LAK on r2SCAN geometries gives an H on metal at an O vacancy holding one H (charge -1; with two electrons trapped on metals) in amorphous Ga2O3 (a-Ga2O3) (remark: such values missed their lab check, which had only other elements; a learned potential made the glass; some sites aren't minima in HSE06; some sites include a lasting rearrangement of the glass) an average absolute value of C_Q(²H) across 27 sites of 0.079 MHz, a smallest ²H NMR quadrupolar coupling magnitude C_Q in a set of 27 sites of 0.057 MHz, a max. absolute ²H QCC (C_Q, 27 sites) of 0.105 MHz, a 1σ scatter of absolute ²H C_Q values over 27 sites of 0.012 MHz, a ²H quadrupole coupling constant magnitude C_Q averaged over the 11 sites where the ²H bonds to 1 Ga of 0.083 MHz and a ²H quadrupole coupling constant magnitude C_Q averaged over the 16 sites where the ²H bonds to 2 Ga of 0.077 MHz.
LAK on r2SCAN geometries predicts that an H on metal at an O vacancy holding two H (charge 0) in a-In–Ga–Zn–O with cation ratio In:Ga:Zn = 2:1:3 (remark: such values missed their lab check, which had only other elements; a learned potential made the glass) has a ²H quadrupole coupling constant magnitude C_Q averaged over the 4 sites where the ²H bonds to 2 Zn of 0.067 MHz.